Q: What does scalar-relativistic CCSD(T) give for a pair of neutral Ne and Ru atoms in vacuum (lowest potential curve found, separated-atom asymptote set to zero) (remark: not checked against measurements)?
A: The interaction energy (2 Å apart) is 1.254 eV, the interaction energy (2.2 Å apart) is 0.633 eV, the interaction energy (2.4 Å apart) is 0.338 eV, the interaction energy (2.6 Å apart) is 0.186 eV, the interaction energy (2.8 Å apart) is 0.103 eV and the interaction energy (3 Å apart) is 0.056 eV.

Q: What does scalar-relativistic MP2 give for an isolated pair of neutral Ar and Hf atoms (lowest electronic state found, relative to the separate atoms) (remark: not checked against measurements; lacks spin-orbit coupling, which matters here)?
A: The interaction energy (2.8 Å apart) is 0.326 eV, the interaction energy (3 Å apart) is 0.220 eV, the interaction energy (3.25 Å apart) is 0.110 eV and the interaction energy (3.5 Å apart) is 0.043 eV.

Task: estimate the scalar-relativistic CCSD(T) result for an isolated pair of neutral Al and Ga atoms (lowest electronic state found, relative to the separate atoms) (remark: not checked against measurements).
Answer: interaction energy (1.1 Å apart) 41.87 eV, interaction energy (1.2 Å apart) 28.43 eV, interaction energy (1.3 Å apart) 19.50 eV, interaction energy (1.4 Å apart) 13.30 eV, interaction energy (1.5 Å apart) 8.885 eV and interaction energy (1.6 Å apart) 5.637 eV

Q: What does scalar-relativistic PBE0 give for a pair of neutral Pd and Os atoms in vacuum (lowest potential curve found, separated-atom asymptote set to zero) (remark: not checked against measurements; lacks spin-orbit coupling, which matters here)?
A: The interaction energy (1.8 Å apart) is 3.172 eV, the interaction energy (2 Å apart) is -0.690 eV and the interaction energy (2.2 Å apart) is -1.976 eV.